Computed values

crystal; symmetry; method; hole mass (harmonic mean over directions) [m_e]
NaSrSeCl; #160; DFT-LDA; 0.965